Calculated properties

According to RPBE//r2SCAN+rVV10, the removal of one surface atom as NbO2(g) on O-adsorbed Nb(110) (θ = 6.5 O/nm², initially adsorbate-free surface) (A = 0.92 nm² per surface cell) (remark: not checked against measurements; an upper bound) has a ΔE_removal at the most favorable site found, with any ligands drawn from the surface of 7.19 eV. According to transition-state theory with Eckart tunneling on ωB97M-V//ωB97X-D3(BJ), the gas-phase abstraction Ru(cod)(CO)3 + CH3 → Ru(cyclo[CH2CH2CHCHCH2CHCHCH])(CO)3 + CH4 (cod: 1,5-cyclooctadiene) (remark: not checked against measurements) has a base-10 logarithm of the high-pressure-limit probability of reaction per collision at 100 °C of -8.2, a base-10 logarithm of the high-pressure-limit probability of reaction per collision at 200 °C of -7.4, a base-10 logarithm of the high-pressure-limit probability of reaction per collision at 300 °C of -6.9 and a base-10 logarithm of the high-pressure-limit probability of reaction per collision at 400 °C of -6.5. According to DFT-PBEsol, tetragonal (P42/nmc) ZrO2 doped with 12.5 at.% Ti (cation basis) (lattice-matched to the polar phase's (111) plane under +2% biaxial strain, own minimum-energy orientation, cation disorder from a single Zr28Ti4O64 SQS) (remark: the same calculation in r2SCAN+rVV10 missed its lab check; the polar phase is strongly distorted; the tetragonal cell is distorted, and is tetragonal only on average) has a total energy relative to the ferroelectric orthorhombic (Pca2_1) film of 0.3 meV per formula unit. At the PBEsol ΔSCF on r2SCAN+rVV10 geometries level, a surface Al atom (bonded to 3 N, and to N of the adsorbate; 1.6 Å below the adsorbate-free surface's top heavy atom) beside intact adsorbed SiMe3(NMe2) on F-covered AlN(0001) (3 F per 4 topmost Al) (adsorbate coverage of 1.00 per nm²) (remark: its lab check passed, but had no case like this; the slab has an unscreened polarization field; the slab's own field lowers the top's lines by roughly 0.55 eV against the substrate's; its calibration, in a metal, may not carry over; a bond of the surface opens) shows an Al 2p3/2 core-level binding energy (CLBE, from the surface's pre-adsorption vacuum level, aligned to one measured peak) of 80.23 eV. According to LDA on r2SCAN+rVV10 geometries, a free-standing (101) film of 4 cation layers cut from polar orthorhombic (Pca21) HfO2 (polar axis c, 1×2 cell, with 1 × (O²⁻ added on the positive face and O²⁻ taken off on the negative face) per 73 Å² cell) (remark: not checked against measurements; the bare film is only metastable; it may have no barrier to the lower form; only metastable) has an energy of the modified slab minus that of the bare slab, per pair of charges added to the faces of -0.165 eV. According to rev-vdW-DF2, SiBr4* → SiBr3* + Br* on Si-terminated Mo3Si(110) with 11.8 Si/nm² preadsorbed (lateral cell area: 1.35 nm²) (remark: this method missed its lab check on clean surfaces' barriers; the saddle is mainly another motion than the bond's breaking) has a forward activation barrier from the adsorbed reactant of 0.39 eV and an Ea,app (from the gas-phase reactant) of -0.20 eV. At the optB86b-vdW on r2SCAN geometries level, Hf migration by the vacancy mechanism in V2N [P-31m] (on V's site, paired with a vacancy of V) (remark: not checked against measurements) shows a binding energy of the solute–vacancy pair (positive values mean binding) of 0.24 eV. According to r2SCAN+rVV10//rev-vdW-DF2, the reaction Hf(HCl)Cp(NH)Cl2* → HfCp(NH)Cl2* + HCl* on Hf/N-terminated HfN(100) (remark: the same calculation in rev-vdW-DF2 missed its lab check; an adsorbate's ring lies on the surface, and has nearly left its metal; the barrier may be far too high, as the path may not begin at the reactant's lowest pose; only an estimate, as no saddle converged; a reactant or product has no intact minimum) has a forward activation barrier from the adsorbed reactant of 0.54 eV. At the DFT-PBEsol level, GaN:As (wurtzite, 4.17% of anion sites substituted) (Ga48N46As2 supercell, zero stress, monodomain) (remark: the same calculation in r2SCAN+rVV10 missed its lab check) shows a piezoelectric strain coefficient d33 of 2.8 pm/V, a piezoelectric strain coefficient d31 of -1.4 pm/V, a piezoelectric strain coefficient d15 of -3.0 pm/V and a d33,f with in-plane substrate clamping, along c of 2.10 pm/V. At the RPBE//rev-vdW-DF2 level, CH3CH2I(a) → CH3CHI(a) + H(a) on Ru(0001) precovered with 1.3 hexafluoroacetylacetonato ligands/nm² (1.59 nm² cell, hfac: hexafluoroacetylacetonate) (remark: only an estimate, as no saddle converged; the clean surface's cell may differ in width; the clean surface's value is doubtful; further bonds break past the saddle) shows a coverage-induced shift of the transition-state energy from its clean-surface value, both relative to the gas phase of 0.42 eV. At the r2SCAN + T-matrix and Boltzmann transport level, B substituting for Si (B_Si) in beta-Si3N4 (neutral defect, S = 1/2, directionally averaged) (remark: this method missed its lab check; leaves out scattering by the defect's spin or reorientation; this method makes the pure crystal's conductivity far too high) shows a κ_lat(300 K) at a defect concentration of 1×10¹⁷ cm⁻³ of 205 W/m-K, a lattice thermal conductivity at 300 K for a defect concentration of 1 × 10¹⁸ cm⁻³ of 204 W/m-K, a lattice thermal conductivity at 300 K for a defect concentration of 1 × 10¹⁹ cm⁻³ of 195 W/m-K, a lattice thermal conductivity (LTC) with 1 × 10^20 defects/cm^3 at T = 300 K of 150 W/m-K and a kL (300 K, defect conc. 1e21 cm⁻³) of 77.6 W/m-K. According to harmonic transition-state theory on optB88-vdW//rev-vdW-DF2, the reaction TaCp(NH)(CO)2* → TaCp(CO)2* + NH* on N-terminated ε-TaN(10-11) (remark: the same calculation in rev-vdW-DF2 missed its lab check on barriers; a pose with a barely broken bond is lower; the barrier may be far too high, as the path may not begin at the reactant's lowest pose; only an estimate, as no saddle converged) has a log10 kb (s⁻¹ per site, unit coverages) at 300 °C of 4.0. According to RPBE//rev-vdW-DF2, CH2CHCH* dissociation into CH2CH* and CH* on the N/Ti-terminated TiN(100) surface (remark: not checked against measurements) has a ΔE_rxn (species adsorbed separately) of 1.26 eV. According to rev-vdW-DF2//r2SCAN+rVV10, the reaction I(g) → I(surface) on initially unpassivated, dimerized silicon (100) in the buckled p(2×2) structure, after adsorbing 6.8 iodine atoms per nm² (A = 1.18 nm² per surface cell) (remark: r2SCAN+rVV10 missed its lab check on metals) has an average ΔE of reaction over the coverage range from zero to the present coverage of -2.87 eV. At the r2SCAN+rVV10 level, the RuCp2/Ti(0001) adsorption system with no coadsorbates (molecularly adsorbed at 0.84 per nm²) (remark: partly dissociated, with a bond stretched by over 18%; may include a change of the slab's magnetic state; the slab's magnetism is unchecked; the slab's magnetism is probably much exaggerated) shows a ΔWF on adsorption of -0.72 eV and an adsorbate magnetic moment, Hirshfeld spin analysis, magnitude of 0.32 μ_B. According to r2SCAN+rVV10 + harmonic transition-state theory on rescaled rev-vdW-DF2 geometries and vibrations, inward diffusion of C at the Si-terminated ZrSi2(021) surface (axes c < a < b, 1.6 C atoms/nm², from its most stable site on the surface to that up to 2.58 Å deep) (remark: not checked against measurements) has a decadic logarithm of the 200 °C rate coefficient in s⁻¹ of -7.0, a decadic logarithm of the 300 °C rate coefficient in s⁻¹ of -3.5 and a decadic logarithm of the 400 °C rate coefficient in s⁻¹ of -1.0. At the binary-encounter-Bethe (BEB) theory on G0W0 levels//ωB97X-D3(BJ) level, gaseous VMe2 (name: dimethylvanadium) (remark: not checked against measurements) shows a rate coefficient for ionization by electron impact (Maxwell–Boltzmann distribution, k_BT_e = 2 eV) of 6.3e-16 m³/s, a rate coefficient for ionization by electron impact (Maxwell–Boltzmann distribution, k_BT_e = 3 eV) of 4e-15 m³/s, a rate coefficient for ionization by electron impact (Maxwell–Boltzmann distribution, k_BT_e = 5 eV) of 2.1e-14 m³/s and a rate coefficient for ionization by electron impact (Maxwell–Boltzmann distribution, k_BT_e = 10 eV) of 9.4e-14 m³/s. At the DFT-r2SCAN level, an O atom (bonded to 2 In, 1 Ga and 1 Zn; to 2 Ga and 1 Zn without the defect; 2.53 Å from the defect) at interstitial H (charge -1; as H on metal; nearest metals Ga at 1.6 Å, Zn at 1.8 Å, Ga at 3.1 Å, In at 3.2 Å and Ga at 3.3 Å) in amorphous indium gallium zinc oxide with an atomic ratio of In:Ga:Zn = 1:3:2 (remark: not checked against measurements; a learned potential made the glass; usually not the lowest form at this charge; without the cell's charged background, about 0.2 eV higher per unit of positive charge; with the core hole its sign may differ) shows an initial-state oxygen 1s core-electron binding energy minus its mean value in the film without defects of -0.37 eV and a ΔEB(O 1s, initial state) with respect to the same site in the defect-free cell of -0.51 eV. At the HISS level, an O dangling bond (backed by two Hf) near the interface of amorphous HfO2 on monolayer MoS2 (1.2 Å into the amorphous HfO2 from interface 2) (remark: one site in one model; shallow levels aren't counted; the defect moves or rebonds away from this site) shows a stable charge state with the Fermi level at the VBM of monolayer MoS2 of 1 e and a stable charge state with the Fermi level at the conduction band minimum of monolayer MoS2 of -1 e. According to HSE06-D3(BJ)//r2SCAN+rVV10 with a CCSD(T) cluster correction, the etch step (*O)2GeF2 + HF(g) + H2O(g) → (*O)GeF3 + *OH + H2O(g) (HF breaking the Ge-O back bond, with H2O as the proton's relay; once the site has reacted with 1 HF; Ge in place of the reacting Si atom) on α-cristobalite SiO2 cut along the (101) plane and hydroxylated to 4.9 Q³ Si–OH groups per nm² (1.63 nm² slab model) (remark: not checked against measurements) has a ΔE_ads of the co-adsorbed reactant pair (negative if favorable) of -1.30 eV, a ΔE (separated reactants → separated products) of -0.19 eV, a reaction energy ΔEr (free reactants to adsorbed products, desorption excluded) of -0.74 eV and a desorption energy of the gas-phase product of 0.55 eV. At the optB88-vdW//rev-vdW-DF2 level, the splitting of surface-bound AlH(CH3)2 into surface-bound Al(CH3)2 and H on the Al/Ni-terminated (110) face of NiAl already carrying 3.2 CH2CHCH2 adsorbates per square nanometer (lateral cell area: 0.94 nm²) (remark: this method puts whole depositions too far uphill; the layer rearranges into a lower form than its reference) shows a ΔE_rxn (species adsorbed separately) of 0.03 eV. According to PW6B95-D3(BJ)//ωB97X-D3(BJ), the product complex of the gas-phase ligand exchange MoCl5 + Al(N(CH3)2)3 → Mo(N(CH3)2)Cl4 + Al(N(CH3)2)2Cl (calculated as a doublet) (remark: not checked against measurements) has a H_rel (298 K, separated reactants as zero) of -234.5 kJ mol⁻¹. At the HSE06 on r2SCAN geometries level, an O atom (bonded to 2 In and 1 Ga; 2.76 Å from the defect) at an O vacancy holding two H (charge +2; as one H on metal and a hydroxyl; the missing O was bonded to 4 In; nearest metals In at 2.1 Å, In at 2.3 Å, In at 2.5 Å, In at 2.6 Å and Ga at 3.3 Å) in amorphous indium gallium zinc oxide with an atomic ratio of In:Ga:Zn = 4:1:1 (remark: such values missed their lab check; a learned potential made the glass) shows a ¹⁷O QCC (C_Q) of 5.96 MHz. At the HSE06 on r2SCAN+rVV10 geometries level, wurtzite GaN with Lu on 33.3% of the cation sites ((0001) film at -3% biaxial strain, one quasi-random Ga32Lu16N48 cell, lowest unconstrained path found for polarization reversal in 48 formula units) shows a computed Eg (at the transition state) of 3.2 eV.